DFT results

HSE06 run on trigonal RbPtO6Cl (P312, no. 149), +1% uniaxial strain along [0001], other dimensions held finished: computed E_gap = 3.25 eV
r2SCAN run on monoclinic BaSr2MgTe4 (P2/m, no. 10) finished: lowest q = 0 optical phonon frequency ν_opt (minus sign if imaginary) = 35.93 cm⁻¹, direction-averaged optical dielectric constant = 5.930, long-wavelength refractive index n∞ averaged over polarisation directions = 2.435
LC-ωPBE run on tetragonal ordered AlSb0.5As0.5 (P-4m2, no. 115) finished: computed E_gap = 5.39 eV
r2SCAN run on trigonal Sc2C (P-3m1, no. 164), -0.5% biaxial strain in the (0001) plane finished: lattice strain perpendicular to the (0001) planes = 0.084 %
vdW-DF2 run on CsRb3Ca4As2Sb2 (I4mm) finished: alloy formation enthalpy from the P4mm parent compounds Cs2Ca2AsSb and Rb2Ca2AsSb = 2.586 meV/atom
HSE06 run on orthorhombic ordered Ge0.5Si4.5C (Pmm2, no. 25) finished: GH = 83.56 GPa, VRH Young's modulus = 203.9 GPa, Poisson's ratio (Hill) = 0.220, Vickers hardness HV from an empirical formula = 12.62 GPa, longitudinal acoustic velocity (polycrystalline average) = 8.904 km s⁻¹, transverse sound velocity vt of the polycrystalline aggregate = 5.335 km s⁻¹
HSE06 run on tetragonal MgAg2GeSe4 (I-4, no. 82), -0.8% uniaxial strain along [100] (remark: without LO-TO splitting) finished: maximum zone-center phonon frequency (no LO-TO splitting) = 278 cm⁻¹
PET-OMat-S (machine-learned potential) run on rhombohedral Ba2CoSi (R3m, no. 160) (remark: without LO-TO splitting) finished: maximum zone-center phonon frequency (no LO-TO splitting) = 285 cm⁻¹
r2SCAN+SOC run on In2SnBi2 (C2/m), +1% biaxial strain in the (100) plane (remark: doubtful) finished: D(E) averaged from about 0.2 eV below to about 0.2 eV above EF = 0.449 states/eV per atom
PBEsol run on monoclinic ordered Sc0.5Ga0.25Al0.25N (P2/m, no. 10) finished: lowest q = 0 optical phonon frequency ν_opt (minus sign if imaginary) = 147.0 cm⁻¹
PET-OMat-S (machine-learned potential) run on rhombohedral TlBiS2 (R3m, no. 160), on the lattice of TlBiSe2 finished: lowest q = 0 optical phonon frequency ν_opt (minus sign if imaginary) = 28.66 cm⁻¹
evGW0@r2SCAN run on LaBr2I (Cmcm) finished: computed E_gap = 5.01 eV